DFT results

B2GP-PLYP-D3(BJ)//ωB97X-D3(BJ) gives the gas-phase dissociative electron attachment e⁻ + ZnMeCl → ZnCl + CH3⁻ (remark: not checked against measurements) a reaction threshold energy from thermochemistry at 0 K of 3.17 eV.
r2SCAN meta-GGA predicts that ZrO2:Sc (Pca2₁, 6.25% cation-site substitution, 1.56% of O sites vacant for charge balance) (εxx = εyy = -1% referred to the polar phase's (111) plane, this phase's own lowest-energy orientation, one SQS realization, Zr30Sc2O63) (remark: not checked against measurements) has a minimum pseudocubic lattice parameter of 5.058 Å, a second-longest pseudocubic lattice parameter of 5.091 Å and a longest pseudocubic lattice parameter of 5.250 Å.
rev-vdW-DF2 gives the reaction Al(N(CH3)2)3* + CuI* → Al(N(CH3)2)3I* + Cu* on Al-terminated θ-CuAl2(001) (remark: this method missed its lab check; the saddle is only one stage's, and another may be higher; DFT didn't follow the whole path) a reaction barrier referenced to the separately adsorbed reactants of 1.30 eV.
r2SCAN + Boltzmann transport with a constant relaxation time predicts that YRh4B4 (P42/nmc) (r2SCAN structure) (remark: this method missed its lab check on Hall coefficients for a constant mean free path) has a weak-field ordinary Hall coefficient at 295 K with the magnetic field along the a axis of -0.654 ×10⁻¹⁰ m³/C, an ordinary weak-field Hall coefficient at 295 K with the field along the c axis (negative for electron-like carriers) of -3.06 ×10⁻¹⁰ m³/C and an orientationally averaged weak-field ordinary Hall coefficient at 295 K of -1.46 ×10⁻¹⁰ m³/C.
r2SCAN+rVV10 gives the etch step (*O)3Si(CH3) + HF(g) → (*O)2SiF(CH3) + *OH (HF breaking the Si-O back bond) on hydroxylated α-cristobalite SiO2(101) (4.9 OH/nm², single silanols) (cell area 1.63 nm²) (remark: not checked against measurements) a pre-reaction adsorption energy (negative = favorable) of -0.64 eV, an energy of the product state with respect to the non-interacting reactants of 0.42 eV and a product energy relative to the separated reactants at the best site found of -0.47 eV.
r2SCAN meta-GGA predicts that an H atom (neighbours Ga at 1.74 Å (which has 4 O), Ga at 1.81 Å (4 O); nearest O at 2.44 and 2.44 Å) at an O vacancy holding one H (charge 0; as H on metal; the missing O was bonded to 3 Ga; nearest metals Ga at 1.8 Å, Ga at 2.0 Å, Ga at 2.3 Å, In at 2.9 Å and Zn at 3.1 Å) in amorphous InGaZnO_x (In/Ga/Zn molar ratio 1/4/1) (remark: not checked against measurements; a learned potential made the glass; the structure isn't a minimum in HSE06; this form is never the stable one in HSE06) has a Fermi contact term of the ¹H hyperfine interaction of 11.4 MHz, a ¹H hyperfine coupling tensor principal component (smallest in magnitude) of 9.7 MHz, a second-strongest principal hyperfine coupling to the hydrogen-1 nucleus of 10.5 MHz and a principal value of A(¹H) with the largest magnitude of 14.1 MHz.
ωB97M-V//ωB97X-D3(BJ) gives the dissociative attachment of a free electron to MoO2HCl (gas phase, products Mo(O)HCl⁻ and O) (remark: not checked against measurements; unsure, as CCSD(T) disagrees) a reaction threshold energy from thermochemistry at 0 K of 4.23 eV.
ωB97M-V/SMD//B3LYP-D4 with no outer waters predicts that aqueous [VO2(C2O4)(H2O)]⁻ (distorted trigonal bipyramidal, singlet, ligand bound by 2 carboxyl O; ligand, in any protonation state: oxalate) has a HOMO energy of -10.121 eV, an energy of the lowest unoccupied molecular orbital (which may be diffuse) of -0.061 eV, a continuum solvation energy of -296.9 kJ mol⁻¹ and a dipole moment μ about the centre of mass of 11.74 D.
transition-state theory on PBE0-D3(BJ)//ωB97M-V gives the gas-phase reaction Ta(NEt)Et3 → Ta(NEt)HEt2 + C2H4 (remark: not checked against measurements; the saddle lies below the separated products) a log10 of the high-pressure-limit rate constant in s⁻¹ at 200 °C of -2.3, a log10 of the high-pressure-limit rate constant in s⁻¹ at 300 °C of 0.2 and a log10 of the high-pressure-limit rate constant in s⁻¹ at 400 °C of 2.0.
PBEsol ΔSCF on r2SCAN+rVV10 geometries gives an F atom (in CF; bonded to C) of reacted CF2 (split into CF (on Co and Si) and F (on Si)) on bare CoSi2(111), ending in a Si-Co-Si trilayer (coverage 0.91 per nm²) (remark: not checked against measurements; other products may be lower) a F 1s binding energy plus the adsorbate-free surface's work function minus the 1s binding energy of F bonded to C in gaseous CF2 of -5.50 eV.
r2SCAN meta-GGA gives an O atom (bonded to 3 In and 1 Ga; 3.04 Å from the defect) at interstitial H (charge -1; as a hydroxyl; nearest metals In at 2.3 Å, In at 2.5 Å, Zn at 2.5 Å, In at 2.6 Å and In at 2.8 Å) in amorphous In-Ga-Zn oxide (In:Ga:Zn = 4:2:3) (remark: such values missed their lab check; a learned potential made the glass; metals trap two of the electrons, and in HSE06 such forms are almost never as stable as charge +1) a ¹⁷O quadrupole coupling C_Q (eQV_zz/h) of -1.83 MHz and an electric field gradient asymmetry parameter of 0.63.
r2SCAN with spin–orbit coupling gives AuNa2 (#140) (relaxed using the r2SCAN functional) an average Fermi velocity of 10.7 ×10⁵ m/s.